[r2SCAN+rVV10] LaF3(0001), reaction La(tfac)2* + F* + Htfac(g) → La(tfac)3* + HF(g) (tfac = trifluoroacetylacetonate) at a top La atom (originally bonded to 9 F), 1.33 nm² cell (remark: not checked against measurements; a state may be metastable): ligand uptake energy (negative = exothermic) = 0.46 eV
[rev-vdW-DF2] a 5-layer stack of InSe in AbbA CaaC AbbA CaaC AbbA stacking, sites lettered from the bottom, anions in capitals (remark: not checked against measurements; sensitive to the choice of valence shells): layer-layer binding energy per vdW interface = 15.86 meV/Å²
[r2SCAN on HSE06 geometries] monoclinic ZrO2 (P2_1/c), nearest-neighbor C_O–Mg_Zr pair, charge -1, spin 1/2, on the O site with 3 Zr at a mean 2.09 Å, about C1 symmetry, nucleus: O with 3 Zr at 2.04 to 2.13 Å, 2.81 Å from the atom with the most spin (remark: this charge is never the stable one; the sign means little, as η is near 1): CQ(¹⁷O) = 0.74 MHz
[DFT-HSE06] cassiterite (SnO2), Sc_Sn, charge +1, spin 1, about C2v symmetry, nucleus: Sn with 6 O at 2.04 to 2.07 Å, 4.73 Å from the atom with the most spin, mean of 2 alike (remark: the isotropic part lacks core polarization): smallest-magnitude principal value of the ¹¹⁹Sn hyperfine tensor = 5.49 MHz, principal ¹¹⁹Sn hyperfine coupling constant of intermediate magnitude = 5.61 MHz, largest-magnitude principal value of the ¹¹⁹Sn hyperfine tensor = 5.79 MHz
[DFT-HSE06] Si, nearest-neighbor C_Si–N_Si pair, net spin 1 μB at charge 0 and 0 μB at charge -1 (remark: such values missed their lab check): emission linewidth at 0 K for electron capture by the 0 charge state = 0.15 eV, emission bandwidth at 0 K for hole capture by a center of charge -1 = 0.15 eV
[HSE06-D3(BJ)//r2SCAN+rVV10] Ge(001)-(2×1) with all other surface sites capped by H, reaction AsH2C(CH3)3(g) → AsHC(CH3)3* + H* (dissociative adsorption; AsHC(CH3)3 goes to the Ge atom and H to the Sn atom) at the two atoms of one dimer (bare Ge and bare Sn), 2.56 nm² cell (remark: not checked against measurements): adsorption energy of the reactant before it reacts (negative values mean binding) = -1.52 eV, E(product) − E(separated reactants) = -1.79 eV
[rev-vdW-DF2//r2SCAN+rVV10] H-passivated GaN(0001), except at the reaction site, reaction N2H4(g) + Cl* → N2H3* + HCl(g) (exchange with a surface group; the molecule's H atom bonds to the surface group's Cl atom, and the rest of the molecule stays on the surface) at a surface Ga atom, H on three top atoms in four, a neighbouring Ga bears H, 1.05 nm² cell (remark: not checked against measurements): adsorption energy of the reactant before it reacts (negative values mean binding) = -2.24 eV, reaction energy with both reactants and products at infinite separation = -0.12 eV
[DFT-r2SCAN] low-density non-crystalline InGaZnO4 (mass density 5.53 g/cm³), In atom (with a share of the trapped electrons; neighbours O at 2.08, 2.26, 2.28, 2.37 and 2.38 Å; nearest metal Ga at 2.72 Å; 1.91 Å from the defect) at an O vacancy (charge 0; the missing O was bonded to 2 In and 2 Ga; nearest metals Ga at 1.8 Å, In at 1.9 Å, Ga at 2.4 Å, In at 2.6 Å and Ga at 3.4 Å) (remark: a learned potential made the glass): number of s electrons gained within the atom's sphere on introducing the defect = 0.09